HSE06 hybrid DFT predicts that Ta$_{11}$TiAl$_{3}$C$_{9}$ (Cm, No. 8) (pair in the middle configuration) (remark: doubtful: it includes the strain energy of another functional's geometry) has a pair interaction energy (negative = attractive) of 0.230 eV.
PET-OMat-S (machine-learned potential) gives Co$_{13}$Au$_{2}$Ni$_{12}$ (Cm, No. 8) (near configuration) a pair interaction energy (negative = attractive) of -0.071 eV.
PET-OMat-S (machine-learned potential) gives Sn$_{6}$Ge$_{14}$As (P1, No. 1) (widely separated impurity pair) a pair interaction energy (negative = attractive) of 0.148 eV.
HSE06 hybrid DFT predicts that Ti$_{2}$V$_{13}$W$_{12}$ (I4/mmm, No. 139) (near configuration) (remark: doubtful: it includes the strain energy of another functional's geometry) has a pair interaction energy (negative = attractive) of -0.064 eV.
SOGGA11 predicts that Rb$_{3}$Ag$_{3}$SbSe$_{8}$ (P1, No. 1) (near configuration) (remark: doubtful: it includes the strain energy of another functional's geometry) has a pair interaction energy (negative = attractive) of -0.141 eV.
HSE06+D3(BJ) predicts that As$_{14}$Be$_{2}$Te$_{19}$ (P1, No. 1) (near configuration) (remark: doubtful: it includes the strain energy of another functional's geometry) has a pair interaction energy (negative = attractive) of -1.751 eV.
GAM predicts that Ba$_{4}$CuPt$_{7}$ (C222$_{1}$, No. 20) (pair in the middle configuration) (remark: doubtful: it includes the strain energy of another functional's geometry) has a pair interaction energy (negative = attractive) of -0.001 eV.
BEEF-vdW predicts that V$_{9}$Zn$_{2}$Si$_{16}$ (C2, No. 5) (pair in the middle configuration) (remark: doubtful: it includes the strain energy of another functional's geometry) has a pair interaction energy (negative = attractive) of 0.136 eV.
r²SCAN+rVV10 gives Mg$_{11}$ScB$_{4}$N$_{12}$ (Cm, No. 8) (near configuration) (remark: doubtful) a pair interaction energy (negative = attractive) of -0.232 eV.
DFT (PBEsol) predicts that In3Ga2AlGeSb5 (Fmm2) (middle pair) (remark: doubtful) has a pair interaction energy (negative = attractive) of -0.024 eV.
BEEF-vdW predicts that MoPt$_{7}$N$_{16}$ (P1, No. 1) (near configuration) (remark: doubtful: it includes the strain energy of another functional's geometry) has a pair interaction energy (negative = attractive) of -0.407 eV.
SevenNet-0 (machine-learned potential) predicts that Mg$_{5}$CrSi$_{6}$O$_{18}$ (Imm2, No. 44) (near configuration) has a pair interaction energy (negative = attractive) of 0.440 eV.
HSE06 hybrid DFT gives Hg$_{7}$ZnAsTe$_{7}$ (Cm, No. 8) (widely separated impurity pair) (remark: doubtful: it includes the strain energy of another functional's geometry) a pair interaction energy (negative = attractive) of -0.042 eV.
MACE-MPA-0 (machine-learned potential) gives CuAu$_{11}$Si$_{2}$ (Cm, No. 8) (widely separated impurity pair) a pair interaction energy (negative = attractive) of -0.034 eV.
CHGNet 0.3.0 (machine-learned potential) predicts that Cu$_{2}$Ru$_{10}$Ir$_{15}$Co$_{9}$ (P31m, No. 157) (pair in the middle configuration) has a pair interaction energy (negative = attractive) of 0.038 eV.
r²SCAN+SOC predicts that Mg$_{10}$NiRh$_{7}$Bi$_{2}$ (I4/mmm, No. 139) (widely separated impurity pair) (remark: doubtful: it includes the strain energy of another functional's geometry) has a pair interaction energy (negative = attractive) of 0.019 eV.